Computed values

formula  symmetry  case  theory  result  observed
Al11Ti5  No. 99  -  r²SCAN  formation energy -0.4 eV per atom  -
Pt4Mg3Li  No. 123  -  r²SCAN  formation energy -0.8 eV per atom  -
CdZr2N  No. 194  -  HSE06  computed band gap 0.0 eV  -
NbO2  P21/c  -  HSE06  computed band gap 1.2 eV  NbO2 (I41/a): band gap 0.88 eV
CeCsS2  No. 166  (10-14) facet  r²SCAN  E_vac − E_VBM 2.7 eV  -
In2Sc6O  No. 225  -  r²SCAN+rVV10  bulk modulus B0 84 GPa  -
Ti4Y3CaO12  No. 6  v(O)^0 defect, O-rich growth conditions  r²SCAN  ΔEf 6.4 eV  -
NiTeO3 (nickel tellurite)  No. 62  -  r²SCAN+U  total magnetic moment per atom 0.0 Bohr magnetons per atom  -
monoclinic CoGe  C2/m  (31-1) surface, no spin  r²SCAN  γ_surf 1.6 J m⁻²  -
Hf5Al2C3  R-3m  dilute F solute  PBEsol  enthalpy of solution of F substituting for C -2.84 eV; heat of solution of fluorine on the carbon sublattice at the solubility limit 1.79 eV; ΔV per F-for-C substitution -0.6 Å3  -
Ga2CuGd  No. 63  -  r²SCAN  total magnetic moment per atom 1.8 Bohr magnetons per atom  -
CoU2Ge2  No. 12  -  r²SCAN  average volume per atom 19 Å³/atom  -
ScSb3Se6  No. 11  v(Sb)^0 defect  r²SCAN+rVV10  vacancy-induced change in total magnetic moment 0.00 Bohr magnetons  -
Co15PbBa16O48  No. 2  -  r²SCAN+U  crystallographic density Dx 6.18 g/cc; energy above the lowest-energy combination of other phases 23 meV/atom  -
WIn7Ag8Te8Se8  No. 5  -  r²SCAN+rVV10  average volume per atom 30 Å³/atom  -
nickeline (NiAs)  P63/mmc  (10-10) surface, no spin  r²SCAN  electron work function 4.9 eV  -
NdZnSbO  P4/nmm  -  r²SCAN+rVV10  bulk modulus B0 73 GPa  -
Si2N3H (silicon nitride imide)  No. 36  -  r²SCAN+rVV10  formation energy -1.1 eV per atom  -
MgRu2O6  P42/mnm  -  r²SCAN  total magnetic moment per atom 0.0 Bohr magnetons per atom  -
In9Co4Sc11  No. 65  -  r²SCAN+rVV10  largest atom-resolved magnetic moment 1.06 Bohr magnetons; Js 0.00 T; magnitude of the spin polarisation P at the Fermi energy 0.00 %; min(E_non-FM) − EFM -7 meV per magnetic atom  -
Pt2Mg  No. 227  -  r²SCAN  formation energy -0.6 eV per atom  -
RbCaH3  Pm-3m  -  HSE06  computed direct band gap 4.45 eV  -
GaBaF5  No. 19  -  HSE06  computed direct band gap 8.49 eV; bandgap calculated with spin–orbit coupling (SOC) 8.47 eV  -
AlFe3Nb2  No. 194  (11-23) facet  r²SCAN  γ_surf 2.7 J m⁻²  -